[SCAN+rVV10] AgInSe2 [R-3m], Ni substituting for Ag, 1 in 7 (remark: doubtful: it includes the strain energy of another functional's geometry): ΔE_sub = -0.04 eV
[HSE] InGa5N3As3 [P3m1], point defect C_{N} (site 1 of 3), 1 in 12: ΔE_sub = 1.27 eV
[GGA-PBEsol] MgScPt [P31m], In substituting for Mg, 1 in 9: ΔE_sub = -0.21 eV
[r²SCAN+rVV10] InAlP2 [Pm], point defect Cd_{In} (site 3 of 3), 1 in 6: ΔE_sub = 1.29 eV
[AM05] CdHgS2 [Pmc21], point defect Sb_{S} (site 2 of 2), 1 in 16 (remark: doubtful: it includes the strain energy of another functional's geometry): ΔE_sub = 2.27 eV
[PET-MAD-S 1.6 (machine-learned potential)] Zr2Ti2NbN5 [R-3m], Sn substituting for Nb, 1 in 4: ΔE_sub = 4.59 eV
[SevenNet-0 (machine-learned potential)] Hf3VZn8 [Cm], Ga substituting for Zn (site 2 of 4), 1 in 24: ΔE_sub = -0.47 eV
[HSE] SrAl12 [C2/m], Ga substituting for Al (site 3 of 3), 1 in 24: ΔE_sub = -0.06 eV